[DFT-r2SCAN] Ti3Mn [Fm-3m]: calculated density = 4.99 g/cc, energy relative to the most stable decomposition products = -2 meV atom⁻¹, cohesive energy E_c = 4.38 eV per atom, density of states at the Fermi level = 0.93 per eV per atom
[DFT-r2SCAN] CaAg4MgO4 (calcium silver magnesium oxide) [No. 2]: calculated density = 6.96 g/cc, energy relative to the most stable decomposition products = 114 meV atom⁻¹, cohesive energy E_c = 3.89 eV per atom, density of states at the Fermi level = 0.12 per eV per atom
[r2SCAN+rVV10] O7STi2 [No. 5]: calculated density = 3.67 g/cc, energy relative to the most stable decomposition products = 17 meV atom⁻¹, cohesive energy E_c = 5.87 eV per atom
[r2SCAN+rVV10] WFeBi2 intermetallic [No. 12]: calculated density = 12.04 g/cc, energy relative to the most stable decomposition products = 230 meV atom⁻¹, cohesive energy E_c = 4.37 eV per atom, density of states at the Fermi level = 0.50 per eV per atom